Simulation summary

At the B2GP-PLYP-D3(BJ)//ωB97X-D3(BJ) level, the gas-phase dissociative ionization e⁻ + MoCl4(NEt2) → MoCl4⁺ + NEt2 + 2 e⁻ (remark: not checked against measurements) shows a 0 K thermochemical threshold energy of 10.80 eV.

At the HSE06 (relaxed in HSE06) level, (O2)_i in amorphous In–Ga–Zn–O (In:Ga:Zn = 2:1:1) (void-edge site that at charge 0 holds end-on triplet O2, distal O not bonded to a metal, proximal O 2.49 Å from Zn, EF at the conduction band bottom, measured against gas-phase O2) (remark: a learned potential made the glass; not checked against measurements, and a related check on crystals missed; without dispersion; one site in one model; includes a lasting rearrangement of the glass) shows a formation energy in charge state -2 of 0.42 eV.

At the r2SCAN+rVV10 level, planar-constrained hexagonal h-Al0.67Sc0.33N with 8.33% of the cations replaced by B (in-plane lattice fixed to that of wurtzite (0001) at 0% biaxial strain, one Al28Sc16B4N48 special quasirandom structure) shows a CN_eff(N) of 3.1 and a mean bond distance of N to its bonded neighbours of 1.829 Å.

According to r2SCAN on HSE06 geometries, iron substituting for gallium (Fe(Ga)) in IGZO (InGaZnO4) (P2/m, monoclinic) (Ga and Zn ordered in rows, charge +1, spin 2, about Cs symmetry, nucleus: O with 1 Fe at 1.83 Å and 2 Zn at 2.00 Å, 1.83 Å from the atom with the most spin) (remark: in a test radical the isotropic part was over 25% off the all-electron value) has an a_iso(¹⁷O) of -15.8 MHz and an axial component of the ¹⁷O hyperfine tensor, (A∥ − A_iso)/2 of 1.15 MHz.

According to binary-encounter-Bethe (BEB) theory on Hartree-Fock orbitals with an ωB97M-V threshold, gaseous GaMe2Ph (name: dimethyl(phenyl)gallium) (remark: not checked against measurements) has a total electron impact ionisation cross-section at 10 eV of 0.376 Å², a total electron impact ionisation cross-section at 12 eV of 1.45 Å², a total electron impact ionisation cross-section at 15 eV of 3.44 Å², a total electron impact ionisation cross-section at 20 eV of 8.08 Å², a total electron impact ionisation cross-section at 30 eV of 14.7 Å² and a total electron impact ionisation cross-section at 50 eV of 20.3 Å².

At the r2SCAN+rVV10 level, GaMe3 adsorbed on bare Si0.5Ge0.5(100), with buckled dimers (p(2×2)) (coverage 0.82 per nm², reacted: split into GaC2H6 (on Ge) and CH3 (on Si), 1 Ga-C bond opened) (remark: one random arrangement of the alloy) shows a QTAIM net charge on the adsorbate's original atoms of -0.44 e and a VL shift upon adsorption of -0.54 eV.

At the r2SCAN-D4//ωB97X-D3(BJ) level, gaseous AlMe2(CH2tBu) (name: dimethyl(neopentyl)aluminium) (remark: not checked against measurements; the ion is at best metastable) shows an electron affinity E(optimized neutral) − E(optimized anion) of 0.16 eV and a vertical detachment energy (VDE) of the anion of 0.90 eV.

At the ωB97M-V//ωB97X-D3(BJ) level, the gas-phase dissociation P(tBu)⁺ (rearranged) → P⁺ + tBu (remark: not checked against measurements; unsure, as CCSD(T) disagrees) shows a ΔE of dissociation at 0 K of 5.71 eV.

According to scalar-relativistic ωB97M-V, an isolated pair of neutral Al and Nb atoms (lowest electronic state found, relative to the separate atoms) (remark: not checked against measurements) has a pair potential V(r) at r = 0.2 Å of 9910.5 eV, a pair potential V(r) at r = 0.25 Å of 6092.9 eV, a pair potential V(r) at r = 0.3 Å of 3968.9 eV, a pair potential V(r) at r = 0.35 Å of 2729.3 eV, a pair potential V(r) at r = 0.4 Å of 1963.2 eV and a pair potential V(r) at r = 0.45 Å of 1445.6 eV.

At the r2SCAN on HSE06 geometries level, C on O's site in alpha-quartz SiO2 (P3221) (charge 0, spin 1, about C1 symmetry, nucleus: Si with 3 O at 1.61 to 1.62 Å and 1 C at 1.79 Å, 1.79 Å from the atom with the most spin, the higher in isotropic coupling's size of 2 such) shows an atomic spin population (Voronoi partitioning) of 0.036 electrons.

At the optB88-vdW//rev-vdW-DF2 level, the loss of one H atom from adsorbed C2H5 to the Al/Ir-terminated IrAl(110) surface, leaving CH3CH* and H* (remark: not checked against measurements) shows a reaction energy for separately adsorbed reactants and products of 0.00 eV.

According to ωB97M-V//ωB97X-D3(BJ), the gas-phase dissociation MeC≡CMe⁺ → CH3CCCH2 + H⁺ (parent molecule: 2-butyne) (remark: not checked against measurements) has a ΔE of dissociation at 0 K of 8.04 eV.

According to r2SCAN-D4/SMD//B3LYP-D4, acid hydrolysis of the Si–O bond in the low-k organosilicate cluster model Si(OSiH3)2(CH3)-OSiH3 by aqueous H3O⁺ (associative pathway, 3 additional explicit waters, etchant concentration 1 mol/L) (remark: this method missed its lab check; the change with temperature is unreliable; probably too high, as the hydronium must stay beside the bond) has a lg(k/s⁻¹) per bond from Eyring theory at 80 °C and c(etchant) = 1 mol/L of -2.9 and a lg(k/s⁻¹) per bond from Eyring theory at 160 °C and c(etchant) = 1 mol/L of -1.8.

At the RPBE//rev-vdW-DF2 level, Ir/IrSi(011), Si-terminated, axes b < a < c (1.57 nm² of surface per periodic cell) (remark: not checked against measurements; at best metastable in rev-vdW-DF2; lies above a mixture of thinner and denser layers in rev-vdW-DF2; may be far too high, as forms that rebuild the surface were set aside) shows an average formation energy per adsorbate at a coverage of 15.3 nm⁻², relative to bulk Ir of 0.48 eV.

According to optB88-vdW//r2SCAN+rVV10, the reaction O-H* + Ru(EtCp)2 → O-Ru(EtCp)* + EtCpH (Ru(EtCp)2 = bis(ethylcyclopentadienyl)ruthenium) at a full inhibitor layer of 3-hexyne (bound by hexyne + H* → C6H11*; 2.7 per nm²), less one molecule per cell, on a-TiO2 with a surface OH coverage of 4.1 per nm² (cell footprint 1.46 nm²) (remark: not checked against measurements; one patch of a glass that a learned potential made; the separated products may be too high) has a reaction energy to the fully separated products, referenced to the separated reactants of 1.14 eV.

According to LC-ωPBE-D3(BJ)/SMD//B3LYP-D4, the aqueous oxidation of the In-N bond of In(OH)2(H2O)-NH2 (a cluster model of InN) by Br2 (3 further explicit waters, etchant at 1 mol/L, multistep oxidation) (remark: this method missed its lab check; the change with temperature is unreliable; rough, as its top isn't a saddle; the metal has fewer neighbors than in many solids, so may react far more easily than its film; the metal may hold too few waters; ωB97M-V's barriers on metals are below measured ones) has a lg(k/s⁻¹) per bond from Eyring theory at 80 °C and c(etchant) = 1 mol/L of 0.8.

According to CCSD(T)//ωB97X-D3(BJ), the gas-phase dissociation AlH2(NHMe) → AlH2 + NHMe (remark: not checked against measurements) has a bond strength (BDE, 0 K) of 4.38 eV.

According to r2SCAN, a freestanding 0.23-nm-thick (110)-oriented thin film of tungsten disilicide (WSi2) (I4/mmm, tetragonal) (number of atomic layers N = 1) (remark: magnetic here, unlike the bulk, perhaps spuriously) has a maximum atomic magnetic moment of 1.51 μ_B, an algebraically smallest magnetic moment on any atom (largest moment defined as positive) of -0.05 μ_B and a signed sum of atomic magnetic moments in the 3-atom cell of 1.41 μ_B.

At the rev-vdW-DF2 level, the reaction CH3C(N)CHO* + O* → CH3C(N)CO* + OH* on Cu(111) (remark: this method missed its lab check) shows a barrier height from the separately adsorbed reactants of 1.16 eV.

According to r2SCAN+rVV10, a free-standing (11-20) film of 8 cation layers cut from hexagonal (P-3m1) La2O3 (hkl relative to a 3.9 Å × 3.9 Å × 6.1 Å cell, unpassivated) (remark: not checked against measurements) has a mean d(M–O_3c) at the surface of 2.36 Å, an average Bader charge of 3-fold coordinated surface O of -1.37 e, a mean d(M–O_4c) at the surface of 2.50 Å and an average Bader charge of 4-fold coordinated surface O of -1.40 e.

At the r2SCAN ΔSCF on r2SCAN+rVV10 geometries level, a B atom (in BCl2; bonded to 2 Cl, and to Ge of the surface) of reacted BCl3 (split into BCl2 (on Ge) and Cl (on Ge)) on bare Ge(100), with buckled dimers (p(2×2)) (coverage 0.78 per nm²) (remark: not checked against measurements; other products may be lower) shows a ΔBE_initial(B 1s) vs. B bonded to 3 Cl in BCl3(g) of -1.04 eV.

According to PBE0-D3(BJ)/SMD//B3LYP-D4, H3PO4-mediated Si–N bond hydrolysis in Si(NH2)3–NHCH3 (SiCN cluster model) in water (associative pathway, 3 additional explicit waters, etchant concentration 1 mol/L) (remark: this method missed its lab check; the change with temperature is unreliable; probably overstates the barrier, as another protonated group would leave first; another path, with a much lower barrier, may be taken instead; ωB97M-V's Si-N barriers are far below those from measured etch rates) has a lg(k/s⁻¹) per bond from Eyring theory at 80 °C and c(etchant) = 1 mol/L of 6.6 and a lg(k/s⁻¹) per bond from Eyring theory at 160 °C and c(etchant) = 1 mol/L of 7.9.

According to r2SCAN+rVV10, the removal of one surface atom as AlF3(g) on Al2O3 (amorphous, initially bare) after HF adsorption to a surface coverage of 14.4 per square nanometer (simulation cell with a 1.11 nm² cross-section parallel to the surface) (remark: not checked against measurements; a rebuilt layer, which a real surface needn't reach; an upper bound; one patch of a glass that a learned potential made; the slab may be too thin) has an E_removal (easiest site found, any ligands from the surface) of 3.15 eV.

At the r2SCAN on HSE06 geometries level, interstitial N in wurtzite GaN (P63mc) (charge +1, spin 1, about Cs symmetry, nucleus: N with 4 Ga at 1.90 to 1.96 Å, 2.85 Å from the atom with the most spin, mean of 2 alike) shows an atomic spin population (Voronoi partitioning) of 0.032 electrons.

At the r2SCAN+rVV10 level, a free-standing (111) slab of polar orthorhombic (Pca21) HfO2 with 6 cation layers (bulk P ∥ c, clean slab) (remark: not checked against measurements; the k-mesh can miss a band edge) shows an IP of the P+ surface of 4.54 eV, an ionization energy of the negative polar surface of 7.25 eV, an electron affinity (EA) on the face with positive polarisation charge of 2.20 eV, an EA of the negatively polarized surface of 4.91 eV and a calculated Eg (counting any surface states) of 2.34 eV.

At the HSE06-D3//r2SCAN+rVV10 level, SiH2I2 adsorbed on β-Si3N4(0001) with 6.0 OH and 6.0 NH per nm² (coverage 0.67 per nm², intact) (remark: not checked against measurements; the surface is metastable, as it has a lower form) shows an adsorption energy (negative if bound) of -0.66 eV.

According to r2SCAN+rVV10//rev-vdW-DF2, the reaction AlH3I* → AlH3* + I* on Al-terminated Al3Ta(110) (remark: this method puts whole depositions too far uphill) has a reaction energy for separately adsorbed reactants and products of -0.09 eV.

According to LAK ΔSCF on r2SCAN geometries, an O atom (neighbours Zn at 1.94 Å (which has 4 O), In at 2.03 Å (5 O), Zn at 2.06 Å (4 O), Zn at 2.09 Å (6 O); 2.53 Å from the defect) at interstitial H (charge -1; as H on metal; nearest metals Zn at 1.7 Å, Zn at 1.7 Å, Zn at 2.9 Å, In at 2.9 Å and Zn at 3.1 Å) in non-crystalline In-Zn oxide of metal composition In:Zn = 1:3 (remark: not checked against measurements; a learned potential made the glass; usually not the lowest form at this charge; without the cell's charged background, about 0.2 eV higher per unit of positive charge) has an O 1s XPS binding energy shift vs. the mean over O atoms in the defect-free film of -0.56 eV.

According to RPBE//rev-vdW-DF2, the dissociation of adsorbed CH3C(C)NH2 into adsorbed CH2C(C)NH2 and H on Co(0001) (remark: not checked against measurements) has a reaction energy for separately adsorbed reactants and products of 0.23 eV.

According to RPBE//r2SCAN+rVV10, the reaction HCl(g) → Cl(surface) + 1/2 H2(g) on Ru(0001) with O preadsorbed in 25% of the hcp hollows (2×2) after an uptake of 7.9 × 10¹⁴ Cl atoms/cm² (simulation cell with a 1.01 nm² cross-section parallel to the surface) (remark: r2SCAN+rVV10 missed its lab check) has a mean energy of reaction for building up this coverage from zero of -0.35 eV.

At the ωB97M-V//ωB97X-D3(BJ) level, gaseous SiMe2(NHMe) (name: dimethyl(methylamido)silicon) shows a ΔE for cation relaxation from the neutral equilibrium structure of -1.14 eV and a negative-ion energy change on relaxing from the neutral's geometry of -0.61 eV.

According to DD-r2SCAN, a vacancy–vacancy defect pair (V(Zr)–V(O)) in ordered Hf0.5Zr0.5O2 (Pc, monoclinic) (chemically ordered alloy, most stable configuration at every charge state) (remark: not checked against measurements) has a V_rel (q = -2, EF = VBM) of 5.7 Å³, a relaxation volume in charge state -2 with the Fermi level at the conduction band minimum of 1.3 Å³, a biaxial strain coefficient of the formation energy ((001) plane, tensile strain positive) in charge state -2, Fermi energy at the valence-band maximum of 5 meV/% and a slope of defect formation energy vs. tensile strain, uniaxial stress along [100], charge -2, Fermi level at the valence band edge of 29 meV/%.